Within HISS, interstitial O in amorphous InGaZnO4 of low density (5.53 g/cm³) (at a site where it rests at charge 0 as a peroxide ion, with O bonded to Ga at 1.99 Å, Zn at 2.10 Å, Zn at 2.43 Å, and O bonded to Zn at 1.98 Å, Zn at 2.01 Å) (remark: a learned potential made the glass; not checked against measurements, and a related check on crystals missed; one site in one model) is found to have a transition level below conduction band (0/-2) of 1.45 eV and a transition level above valence band (0/-2) of 1.85 eV.